First-principles data

Calculations on the gas-phase reaction SiBr₄ + CH₃SH → SiBr₃SCH₃ + HBr with ωB97X-D3(BJ) yield a Si-S distance (new bond in the first product) of 2.09 Å, a Si-S Mayer bond order (new bond in the first product) of 1.27, a Hirshfeld charge on the Si in the first product of 0.25 e, a H-Br distance (new bond in the second product) of 1.42 Å and a H-Br Mayer bond order (new bond in the second product) of 0.99.